AgCuLiTeS$_{3}$I (P1, no. 1) by HSE (remark: doubtful: it includes the strain energy of another functional's geometry) => enthalpy of mixing ΔH$_{mix}$ from the Cm end members Li$_{2}$CuTeS$_{3}$I and CuAg$_{2}$TeS$_{3}$I 0.449 meV per atom